Simulation summary

compound & space group & system & experiment & functional & remark & result \\
\hline
NiSb$_{2}$Te$_{5}$ & R$\bar{3}$m & - & - & r²SCAN+rVV10 & - & E$_{form}$ -0.11 eV per atom \\
Cd4BeO5 & Pca21 & - & - & r2SCAN meta-GGA & - & density 7.54 g cm⁻³; energy relative to the most stable decomposition products 32 meV/atom; crystal binding energy relative to isolated atoms 3.80 eV per atom; density of states at the Fermi level 0.01 per eV per atom \\
Ta$_{2}$MnNi$_{6}$Ga$_{3}$ & I4/mmm & - & - & r2SCAN meta-GGA & - & modulus of rigidity (G) 47.7 GPa; E-modulus 132 GPa \\
FeReF$_{7}$ & P2$_{1}$ & - & - & r²SCAN+U+rVV10 & - & E$_{form}$ -2.41 eV per atom \\
In$_{3}$WO$_{6}$ & Amm2 & - & - & r2SCAN meta-GGA & - & E$_{form}$ -1.84 eV per atom \\
CrO$_6$RuSr$_2$ & No. 148 & - & - & r2SCAN meta-GGA & - & density 6.02 g cm⁻³; energy relative to the most stable decomposition products -48 meV/atom; crystal binding energy relative to isolated atoms 5.46 eV per atom \\
LaRuF$_{7}$ & P2$_{1}$/c & - & - & r²SCAN+rVV10 & the magnetic order is undecided & largest local moment 1.14 μ_B; volume magnetization μ$_{0M}$ 0.00 T; magnetic energy difference ΔE = E$_{other}$ − E$_{FM}$ (lowest-energy other order) 0.0 meV per magnetic atom \\
Ti5Te6 & C2/c & - & - & r²SCAN+rVV10 & - & density 6.26 g cm⁻³; energy relative to the most stable decomposition products 24 meV/atom; crystal binding energy relative to isolated atoms 4.44 eV per atom; density of states at the Fermi level 0.35 per eV per atom \\
BiFeO4 & I41md & - & - & r2SCAN meta-GGA & - & computed energy band gap 0.00 eV \\
Zn4Ge4SbAs7 & F-43m & (110) surface & - & r2SCAN meta-GGA & - & surface energy γ 0.43 J/m² \\
BeTi2O5 & Cmcm & - & - & HSE06 hybrid DFT & - & V/N 10.2 Å^3/atom \\
Co2Mn3O8 & Pmn21 & - & density 5.13 g/cm³ (orthorhombic) & r²SCAN+U & - & density 5.18 g cm⁻³; energy relative to the most stable decomposition products -9 meV/atom \\
LaAl3 & P-62m & - & - & r2SCAN meta-GGA & - & V/N 23.0 Å^3/atom \\
FeBe2 & Fd-3m & - & - & r2SCAN meta-GGA & - & bulk modulus B$_{0}$ 153 GPa \\
Ru2AgGe & Fm-3m & - & - & r2SCAN meta-GGA & - & density 11.00 g cm⁻³; energy relative to the most stable decomposition products 427 meV/atom; crystal binding energy relative to isolated atoms 4.54 eV per atom; density of states at the Fermi level 0.91 per eV per atom \\
GeSbSe$_{4}$ & C2/m & - & - & r²SCAN+rVV10 & - & computed energy band gap 0.72 eV \\
Ti$_{2}$SnO$_{5}$ & P2$_{1}$/c & - & - & r²SCAN+rVV10 & - & computed energy band gap 1.76 eV \\
Fe$_{3}$Ru$_{3}$Ag & P6/mmm & - & - & r2SCAN meta-GGA & - & largest local moment 2.89 μ_B; volume magnetization μ$_{0M}$ 0.00 T; magnitude of the spin polarisation P at the Fermi energy 0.00 %; magnetic energy difference ΔE = E$_{other}$ − E$_{FM}$ (lowest-energy other order) -16 meV per magnetic atom \\
CoGaNbO6 (cobalt gallium niobium oxide) & P2/c, no. 13 & - & - & r²SCAN+U & - & V/N 10.6 Å^3/atom \\
NaCaP & P4/nmm & - & - & r2SCAN meta-GGA & - & bulk modulus B$_{0}$ 45 GPa \\
Cs$_{2}$ErInBr$_{6}$ & Fm$\bar{3}$m & - & - & r²SCAN+rVV10 & 4f moments left out & net spin moment 0.00 μB per atom \\
antiperovskite Fe$_{3}$PtN & - & - & - & r2SCAN meta-GGA & - & V/N 11.4 Å^3/atom \\
ScAg$_{3}$GaBi$_{3}$ & R3m & - & - & r²SCAN+rVV10 & - & E$_{form}$ -0.01 eV per atom \\
SrPb(SeO$_{4}$)$_{2}$ & I$\bar{4}$ & - & - & AFQMC on cohesion (against r²SCAN) & - & cohesive energy correction ΔE$_{coh}$ from AFQMC 0.04 eV per atom \\